BaSrMg2Bi4 (I4mm, tetragonal)
functional: DFT-PBEsol
lowest optical phonon at the zone centre (negative if imaginary): -60.80 cm⁻¹

lead metastannate (PbSnO3) (C2/c, monoclinic), neutral lead antisite on the tin site (site 1 of 2), 40-atom simulation cell, with respect to the elemental phases
functional: DFT (r2SCAN)
formation energy: 2.84 eV